First-principles data

According to LAK, ZrAlB₄ (space group Pmmm) (under +1% of biaxial strain in the (001) plane ({10-10} on the underlying hexagonal axes)) has a DOS near EF (about ±0.4 eV) of 0.157 states/eV per atom.
According to PW91, CdPb (space group P-6m2) has an average volume per atom of 28.1 Å³/atom.
At the PBE level, substitutional chlorine on the nitrogen site (Cl_N) (site 3 of 4) in Ta₂ZrN₃ (space group P-6m2) (16.7% Cl) shows a DOS near EF (about ±0.4 eV) of 0.561 states/eV per atom.
At the PBE level, BaSr2CdFe2O6 (space group Cm) shows a ΔHf of -1.86 eV/atom.
According to LDA, the (100) surface of beta-Li2SO4 (space group P21/c) (8.1 Å film) has an electron affinity χ of 1.49 eV.
According to r²SCAN, the PdNiGe₂(100) surface (space group Pmn2₁) (3.6 Å film) has an E_vac − EF of 5.01 eV.
At the PBE level, the WAlN₂(11-20) surface (space group P3m1) (7.5 Å film) shows an E_surf of 1.26 J m-2.
According to LDA, MgZnSiO₄ (space group Imma) (remark: doubtful: it includes the strain energy of another functional's geometry) has a ΔHf of -2.59 eV/atom.
At the LDA level, Cs₃KAg₂SbBi (space group Pm) shows an electron effective mass of 0.20 m_0.
According to LDA (VWN), an isolated sheet of 3R-molybdenum disulphide (2 layers) has a calculated E_gap of 1.13 eV.
According to RPBE, a neutral oxygen monovacancy (V_O) (site 5 of 6) in ordered Ga₀.₅Al₁.₅O₃ (space group Cm) (30-atom cell, from the pure elements) (remark: doubtful: it includes the strain energy of another functional's geometry) has a ΔEf of 4.76 eV.
According to RPBE, substitutional indium on the silicon site (In_Si) (site 2 of 3) in TiSiC₂ (space group P3m1) (1 in 9) has a calculated largest eigenvalue gap in the neighborhood of the Fermi level of 0.434 eV and a calculated gap between the highest occupied and lowest unoccupied levels of 0.000 eV.
At the PET-OMAD-S (machine-learned potential) level, the strontium hydride(111) surface (space group Fm-3m) (10.2 Å film) shows an E_surf of 0.37 J m-2.
According to PBE+D3(BJ), substitutional rhenium on the molybdenum site (Re_Mo) in ordered W₀.₅Mo₀.₅S₂ (space group Pmma) (1 in 4) has an energy of substitution of 1.92 eV.
At the PBE level, VAu₄ (space group I4/m) shows an average volume per atom of 17.2 Å³/atom.
At the r2SCAN+rVV10 level, an isolated sheet of MoPBr (space group P6₃mc) (3 layers) (remark: doubtful) shows an E_vac − EF of 3.41 eV.
According to PBEsol, neutral cadmium on the tellurium site (Cd_Te) in ordered Cd₀.₅Zn₀.₅Se₀.₅Te₀.₅ (space group R3m) (28-atom cell) has an average nearest-neighbor outward relaxation at the defect site of 0.050 Å and a maximum displacement of a host atom from its unrelaxed position of 0.113 Å.
At the PBE+D3(BJ) level, substitutional silver on the copper site (Ag_Cu) in sodium cuprate(III) (space group C2/m) (1 in 6) (remark: doubtful: it includes the strain energy of another functional's geometry) shows an energy of substitution of 1.40 eV.
According to HSE06@PBE, a thin film exposing the (110) face of mercuric telluride (about 12 Å thick) has an electron affinity χ of 4.19 eV.
According to PBE, neutral selenium on the sulfur site (Se_S) (site 2 of 2) in Cd₅ZnS₂Se₄ (space group P3m1) (36-atom cell, from the pure elements) (remark: doubtful: it includes the strain energy of another functional's geometry) has a ΔEf of 0.17 eV.
According to LDA, CsRbSnI₂Br₄ (space group I-4m2) has a calculated E_gap of 0.45 eV.
At the RPBE level, La₃In (space group Fm-3m) shows a DOS near EF (about ±0.4 eV) of 1.726 states/eV per atom.
According to r²SCAN, the (11-20) surface of NiCu3 (space group R-3m) (6.2 Å film) has a DOS near EF (about ±0.2 eV) of 0.552 states/eV per atom.
At the LDA level, the CoNiSi₄(101) surface (space group P4/mmm) (9.2 Å film) shows a DOS near EF (about ±0.2 eV) of 0.225 states/eV per atom.